Q: What does r²SCAN give for GeTe₂ (germanium ditelluride) (I4̄2d)?
A: The total magnetic moment per atom is 0.00 μ_B/atom.

Q: What does r²SCAN give for the (101) face of Ca-Co-In compound Ca₂CoIn₈ (P4/mmm)?
A: The work function is 3.64 eV.

Q: What does HSE06 give for AgZnGaS₃ (silver zinc gallium sulfide) (I4̄2d)?
A: The calculated min. direct gap is 2.38 eV.

Task: estimate the r²SCAN+rVV10 result for the (201) surface of CuAlCl4 (P-42c).
Answer: surface energy σ 0.26 J/m^2

Task: estimate the full matrix elements in PBEsol, on HSE06's bands result for HgCd2S3 (Cc).
Answer: mobility of electrons from a full-matrix-element calculation 640 cm2/V·s

Task: estimate the r²SCAN result for PbBe₂GeSb₄ (I4̄).
Answer: cell volume per atom 27.3 Å³/atom

Q: What does HSE06 give for Cs₃ErS₃ (cesium erbium sulfide) (C2/m) (remark: 4f levels left out)?
A: The calculated min. direct gap is 3.45 eV and the calculated band gap including spin-orbit coupling is 3.45 eV.

Q: What does strained cells' levels (r²SCAN, without spin-orbit coupling) give for chalcopyrite copper aluminum disulfide?
A: The electron DP constant is 3.6 eV.